Calculated properties

Q: What does DFT (r2SCAN) give for rhombohedral RuGaH₆ [#148] (remark: doubtful: two programs disagree under PBEsol)?
A: The mean distance d_avg of the 2 nearest atoms from the H site is 1.724 angstrom.